Within HSE06, a Ni dopant on a Cu site in Sc2Rh5CuB2 [P4/mbm] (1 in 4) (remark: doubtful: it includes the strain energy of another functional's geometry) is found to have a substitution energy of 0.35 eV. RuCu5(100) surface [C2/m] (7.7 Å film) was studied in PBEsol, where its density of states within about 0.2 eV of the Fermi level equals 0.579 states/eV per atom.